Calculated properties

At the RPBE//rev-vdW-DF2 level, CH3C(C)CH adsorbed on the Rh(111) surface (remark: the same calculation in rev-vdW-DF2 missed its lab check) shows a formation energy (against CH4(g) and H2(g)) of 4.83 eV. According to ωB97M-V//r2SCAN+rVV10, HfCl4 adsorbed on α-quartz SiO2(0001) with 9.7 geminal silanols per nm² (coverage 0.70 per nm², intact) (remark: the same calculation in r2SCAN+rVV10 missed its lab check) has an adsorption energy (negative if bound) of -1.33 eV. At the r2SCAN+rVV10 level, TaF5 on clean NiSi(010) (Pnma setting, b the shortest axis) (coverage 0.89 per nm², reacted: split into TaF4 (on Si) and F (on Si), 1 Ta-F bond opened) (remark: not checked against measurements; the thin slab distorts; counts from the monomer, though the vapour can be largely dimers; other products may be lower) shows a reactive adsorption energy from the gas (negative if exothermic) of -1.89 eV. At the RPBE at r2SCAN's lattice level, an interstitial magnesium atom (Mg_i) in diamond cubic Si [No. 227] (tetrahedral Td center with net charge +2) shows a mean distance from Mg to 4 Si neighbours (for the defect's Mg, 64-site cell, one k-point) of 2.507 Å. At the harmonic transition-state theory on r2SCAN+rVV10//rev-vdW-DF2 level, the step in which adsorbed NH3 and adsorbed O react to give adsorbed NH2 and adsorbed OH on Cu(111) (remark: the same calculation in rev-vdW-DF2 missed its lab check on barriers) shows a log10 of the backward rate constant in s⁻¹ (300 °C, per site at unit coverages) of 8.6. At the r2SCAN level, an O atom (bonded to 2 In and 2 Zn; 2.68 Å from the defect) at an O vacancy holding one H (charge +1; as H on metal; the missing O was bonded to 1 In and 3 Zn; nearest metals Zn at 1.8 Å, In at 2.1 Å, Zn at 2.3 Å, Zn at 2.5 Å and Zn at 3.6 Å) in amorphous In-Ga-Zn oxide (In:Ga:Zn = 1:1:2) (remark: not checked against measurements; a learned potential made the glass; without the cell's charged background, about 0.2 eV higher per unit of positive charge; with the core hole its sign may differ) shows an initial-state O 1s binding-energy shift (relative to its element's mean in the defect-free film) of 0.03 eV and an initial-state O 1s binding-energy shift (relative to the same atom without the defect) of 0.21 eV. At the HSE06 level, zinc-site cerium (CeZn) in ZnInGaO4 [No. 160] (remark: a further charge may be stable; not checked against measurements) shows a highest stable charge of 2 e and a lowest stable charge of 0.00 e. At the CCSD(T)//ωB97X-D3(BJ) level, the gas-phase ion-pair formation e⁻ + MoMeCl2 → MoMeCl⁺ + Cl⁻ + e⁻ (remark: not checked against measurements) shows a thermochemical threshold energy at 0 K of 8.63 eV.